DFT results

When a KNaS$_{2}$O$_{7}$(001) slab [P$\bar{1}$, No. 2] is calculated with r2SCAN+rVV10, the surface energy γ is 0.3 J m-2.

We ran HSE on Sr3InP3 [Pnma] and found that its calculated smallest direct band-gap energy E$_{g}$,dir is 1.47 eV.

When a Nb$_{4}$FeP(321) slab [I422, No. 97] is calculated with r²SCAN, the surface energy γ is 2.5 J m-2.

When potassium arsenite [Cc, No. 9] is calculated with r²SCAN, the E$_{form}$ is -1.6 eV per atom.